First-principles data

According to PBEsol, ZnCs2SiTe4 (I-42m) has an energy of formation of -0.59 eV/atom. According to RPA@r2SCAN, Zn2MgP2 (P-3m1) has an energy of formation of -0.50 eV/atom. At the HSE06 level, GaAl2Ni3Fe3Ta3 (Imm2) (remark: doubtful: it includes the strain energy of another functional's geometry) shows an energy of formation of -0.30 eV/atom. At the r²SCAN level, ordered Ba0.5Sr0.5Al2 (F-43m) shows an energy of formation of -0.25 eV/atom. At the mBEEF level, ScTiSi (P4/nmm) (remark: doubtful: it includes the strain energy of another functional's geometry) shows an energy of formation of -0.69 eV/atom. At the HSE06 level, ordered PbGe0.4Si0.6 (Imm2) (remark: doubtful: it includes the strain energy of another functional's geometry) shows an energy of formation of 0.34 eV/atom. According to r²SCAN, Nb5TaSn2 (P-4m2) has an energy of formation of -0.21 eV/atom. At the MS-PBEl level, TiCu3S2Te2 (Cmm2) (remark: doubtful: it includes the strain energy of another functional's geometry) shows an energy of formation of -0.46 eV/atom.